First-principles data

According to r2SCAN+rVV10, HCOOH adsorbed at the bare (100) face of cubic TaN, distorted (associative (non-dissociative) adsorption at 0.65 nm⁻²) (remark: the thin slab distorts; the surface is metastable, as it has a lower form; at best metastable, as a reacted form is lower in r2SCAN+rVV10) has a shortest O-Ta bond length between adsorbate and surface of 2.09 angstrom, a shortest C-N bond length between adsorbate and surface of 1.46 angstrom, a largest change in C–O bond distance upon adsorption of 0.205 angstrom, a largest change in O–H bond distance upon adsorption of -0.002 angstrom and a largest change in C–H bond distance upon adsorption of 0.000 angstrom.